DD-PBE0 on r2SCAN geometries gives an Zn atom inserted into amorphous CaMgSi2O6 (charge +2, Fermi level at mid-gap, mean over cells' lowest sites) (remark: not checked against measurements; a learned potential made the glass) a solution energy relative to a free zinc atom of -2.26 eV.

r2SCAN+rVV10 gives an N atom (in C4H11N2, which has no bond to the surface; bonded to H and 2 C; donating an H bond to O; N-C 1.32 to 1.45 Å) of reacted N,N'-dimethylacetamidine (turned into C4H11N2 (with H from the slab, with no bond to the surface)) on hydroxylated α-cristobalite SiO2(101) (single silanols, 4.9 OH/nm²) (coverage 0.61 per nm²) (remark: other products may be lower) a r(N-H) of 1.01 Å, a H···O distance of the donated hydrogen bond of 2.20 Å and a vertical distance above the highest heavy atom of the adsorbate-free surface of 1.3 Å.